First-principles data

Task: estimate the DFT (PBEsol) result for Sn6V6Hf (P6/mmm).
Answer: lowest optical phonon frequency at Γ (imaginary shown as negative) 69.68 cm-1

Task: estimate the PET-OMAD-S (machine-learned potential) result for AuAg3Se2 (R32).
Answer: lowest optical phonon frequency at Γ (imaginary shown as negative) 52.01 cm-1

Q: What does DFT (PBEsol) give for Zn3AuNi (P21/m)?
A: The lowest optical phonon frequency at Γ (imaginary shown as negative) is 58.14 cm-1.

Q: What does PET-OMat-S (machine-learned potential) give for Nb2Ru6B (Fm-3m)?
A: The lowest optical phonon frequency at Γ (imaginary shown as negative) is 121.1 cm-1.

Task: estimate the DFT (PBEsol) result for TiWSiGe3 (C2).
Answer: lowest optical phonon frequency at Γ (imaginary shown as negative) 109.2 cm-1

Q: What does PET-MAD-S 1.6 (machine-learned potential) give for HgCu2GeS3Te (Cm)?
A: The lowest optical phonon frequency at Γ (imaginary shown as negative) is 36.94 cm-1.

Q: What does PET-OMat-S (machine-learned potential) give for Ni3Ir2 (R-3m)?
A: The lowest optical phonon frequency at Γ (imaginary shown as negative) is 59.34 cm-1.

Q: What does PET-MAD-S 1.6 (machine-learned potential) give for CdAgNaSe2 (P3m1)?
A: The lowest optical phonon frequency at Γ (imaginary shown as negative) is 41.31 cm-1.

Q: What does MACE-MPA-0 (machine-learned potential) give for InAu2La (P63/mmc)?
A: The lowest optical phonon frequency at Γ (imaginary shown as negative) is 36.82 cm-1.

Task: estimate the DFT (PBEsol) result for In5N2AsSb2 (Cm).
Answer: lowest optical phonon frequency at Γ (imaginary shown as negative) 35.52 cm-1

Task: estimate the DFT (PBEsol) result for Al4AgLaGe2 (R-3m).
Answer: lowest optical phonon frequency at Γ (imaginary shown as negative) 47.44 cm-1

Q: What does PET-OMAD-S (machine-learned potential) give for BiCdCsBr6 (P312)?
A: The lowest optical phonon frequency at Γ (imaginary shown as negative) is 21.48 cm-1.

Task: estimate the MACE-MPA-0 (machine-learned potential) result for Zr2VFe3 (P63/mmc).
Answer: lowest optical phonon frequency at Γ (imaginary shown as negative) 67.61 cm-1

Task: estimate the PET-MAD-S 1.6 (machine-learned potential) result for Ag2AsSe3 (Imm2).
Answer: lowest optical phonon frequency at Γ (imaginary shown as negative) 38.45 cm-1

Q: What does DFT (PBEsol) give for TaHf5C6 (C2/m)?
A: The lowest optical phonon frequency at Γ (imaginary shown as negative) is 133.1 cm-1.

Task: estimate the MACE-MPA-0 (machine-learned potential) result for Cs3PtO4 (I4/mmm).
Answer: lowest optical phonon frequency at Γ (imaginary shown as negative) 34.58 cm-1